1. O vacancy near the polar 4H-SiC/SiO2 interfaces (model 3), depth 1.1 Å from interface 1 into amorphous SiO2, 4H-SiC Si face (0001), site bonded to 2 Si: DFT-HSE06 (remark: one site in one model; a metastable level; this method missed its lab check) Fermi level above the 4H-SiC VBM at which charge states +2 and +1 have equal formation energy 0.78 eV, +2/+1 transition level below the CBM of 4H-SiC 2.35 eV, trap energy ET − EV for the +2/+1 transition, with respect to the a-SiO2 valence band 3.34 eV, (+2/+1) charge transition level below the CBM of amorphous SiO2 4.13 eV, Fermi level above the 4H-SiC VBM at which charge states +1 and 0 have equal formation energy 0.53 eV, +1/0 transition level below the CBM of 4H-SiC 2.61 eV
2. zinc-blende ZnS (F-43m), Al on Zn's site next to a vacancy of S, in its lowest form at each charge: DFT-HSE06 (remark: the pair may not be bound; not checked against measurements) lowest eigenvalue of the elastic dipole tensor in charge state +1, with the Fermi level at the VBM (positive for lattice expansion) -7.7 eV, elastic dipole tensor, middle principal component, q = +1, EF at VBM, positive if the defect expands the lattice -0.9 eV, maximum principal elastic dipole, charge +1, EF − E_VBM = 0 (positive for expansion) -0.4 eV
3. the reaction H2O* → OH* + H* on Rh(211) precovered with 1.7 hfac per nm², 1.78 nm² cell, hfac: hexafluoroacetylacetonate: optB88-vdW//rev-vdW-DF2 (remark: the same calculation in rev-vdW-DF2 missed its lab check on clean surfaces' barriers; the layer has a lower arrangement that the search missed; counts from the reactant's rearranged layer; the search may have missed a lower arrangement of the layer; the clean surface's cell may differ in width) ETS(covered) − ETS(clean), both relative to the gas phase 0.00 eV
4. hexagonal La2O3, clean (0001) surface, ordered monolayer of the amine C4H11N (R-NH2 → RNH2*, R = butyl), coverage 3.74 molecules nm⁻², 2 per surface cell: BEEF-vdW on rev-vdW-DF2 geometries (remark: not checked against measurements) reaction energy per molecule relative to the uncoated surface and gas-phase molecules (negative = favorable) -0.70 eV
5. zinc-blende InP (F-43m), Cr on In's site, net spin 3 μB at charge 0 and 4 μB at charge -1: HISS (remark: such values missed their lab check) vertical optical emission energy, conduction band to defect, charge 0 before capture 0.82 eV, vertical photoionization energy for electron emission from charge state -1 1.26 eV, vertical luminescence energy for valence-band hole capture, initial defect charge -1 0.47 eV, E_opt (vertical), hole photoionization to the valence band from charge 0 0.91 eV
6. amorphous HfO2 with 6.7 OH per nm², surface O atom (bonded to H and Hf, and to Si of the adsorbate; 0.1 Å below the adsorbate-free surface's top heavy atom; one of 2 alike) beside intact adsorbed SiI4, coverage 0.84 per nm²: HSE06 ΔSCF on r²SCAN+rVV10 geometries (remark: its lab check passed, but had no case like this; one small patch, and a learned potential made the glass; at best metastable, as a reacted form is lower) O 1s core ionization energy (relative to the vacuum level of the surface with no adsorbate, calibrated using one experimental peak) 536.91 eV, binding energy offset of the oxygen 1s photoemission peak from the substrate's own peak 2.57 eV
7. H2O2(ads) → OOH(ads) + H(ads) on Mo(110) at a CH2CHCHCH2 precoverage of 1.8 nm⁻², 1.12 nm² of surface per periodic cell: RPBE//rev-vdW-DF2 (remark: the layer has a lower arrangement that the search missed; only an estimate, as no saddle converged; a reactant or product has no intact minimum; the clean surface's value is doubtful) ETS(covered) − ETS(clean), both relative to the gas phase 0.48 eV
8. α-cristobalite SiO2(101) with 4.9 NH2 per nm², etch step (*O)3Si(NH2) + HCl(g) → (*O)2SiCl(NH2) + *OH (HCl breaking the Si-O back bond), 1.63 nm² cell: r²SCAN+rVV10 (remark: the surface is metastable, as it has a lower form; charges from the smooth valence density) q_Bader(reacting O) at the TS -1.51 e, q_Bader(reacting Si) at the TS 3.14 e, q_Bader(reacting Cl) at the TS -0.77 e, q_Bader(reacting H) at the TS 0.68 e
9. OH-bearing amorphous Al2O3, rearranged, recoil ejection of Al(OH) from the surface, outward momentum normal to the surface imparted to the entire Al(OH) moiety, attached via 3 Al–O bonds with its Al lying 1.63 Å beneath the topmost atom, 1.11 nm² simulation cell, 0 K: r²SCAN molecular dynamics (remark: not checked against measurements; a learned potential made the glass) kinetic energy left in the outward centre-of-mass motion of Al(OH)2 once free of the surface, estimated for a recoil of 17.14 eV 1.21 eV
10. amorphous gallium zinc oxide with an atomic Ga:Zn ratio of 2:1, O atom (bonded to 2 Ga and 1 Zn at 1.79 to 2.01 Å), defect-free quenched configuration #7: r²SCAN with semicore states (remark: such values missed their lab check; a learned potential made the glass) nuclear quadrupole coupling constant C_Q of ¹⁷O -4.43 MHz
11. Ir interstitial in a-Y2O3, q = 0, mean over supercells: DFT-r2SCAN (remark: a learned potential made the glass) Bader charge of Ir at the transition state of migration -0.18 e, total spin magnetic moment at the top of the migration barrier 1 μ_B, d_min(Ir–X), X = any atom, migration saddle point 1.94 Å, strain energy of the glass at the transition state of migration 2.34 eV
12. wurtzite aluminum nitride, Vac_N–Y_Al pair, charge -2, spin 1/2, about Cs symmetry, nucleus: N with 4 Al at 1.86 to 1.99 Å, 3.53 Å from the atom with the most spin, mean of 2 alike: DFT-HSE06 (remark: the sign means little, as η is near 1) quadrupolar coupling constant CQ for nitrogen-14 -0.27 MHz, η_EFG 0.92
13. vacuum-separated Hf0.5Zr0.5O2 (001) slab containing 6 cation planes and constructed from the antipolar orthorhombic structure (space group Pbca), indexed on a 10.0 × 5.2 × 5.1 Å cell, Hf and Zr in alternate planes, bare, doped with 2 N for O and 1 O vacancy per 53 Å² cell, dopants in the outermost cation layer: PBEsol on r²SCAN+rVV10 geometries (remark: the same calculation in r2SCAN+rVV10 missed its lab check; includes a lasting rearrangement of the host; the doped film is only metastable with the dopants in the middle; includes a lasting rearrangement of the host with the dopants in the middle; includes a rearrangement of a face with the dopants in the middle) dopant E_seg vs. mid-film position (favorable if negative) -0.472 eV per N
14. Mg_5 on clean Ge(100)-p(2×2) with buckled dimers, most stable cluster geometry obtained, surface reaction not included: DFT-PBEsol (remark: the same calculation in r2SCAN+rVV10 missed its lab check; an atom lies within the surface; may include a change of the surface itself; a larger cell may hold a lower, longer shape; the flat form isn't level) detachment energy of one atom to an isolated adatom 0.41 eV
15. one Al adatom on the W(110) surface biaxially compressed by 3%: r²SCAN+rVV10 (remark: not checked against measurements) lowest hopping diffusion barrier 0.574 eV
16. N vacancy plus F close to the interface between Al2O3 and the (0001) face of Al0.25Ga0.75N, 1.5 Å deep in Al0.25Ga0.75N, interface 1, Ga-face (0001) Al0.25Ga0.75N/Al2O3: HISS (remark: one site in one model; shallow levels aren't counted) thermodynamically stable charge state for EF at the Al0.25Ga0.75N valence band maximum 2 e, stable charge state for the Fermi level at the Al0.25Ga0.75N conduction band minimum 0.00 e